DFT results

monoclinic MoP2 in C2/m / PBEsol / avg. NN distance at the Mo site (8 neighbors): 2.509 angstrom